compound; space group; method; formation energy per atom [eV atom⁻¹]
RbKCu2H4; F-43m; DFT (PBEsol); -0.1
MoCoNi2Si5; Imm2; PET-OMat-S (machine-learned potential); -0.3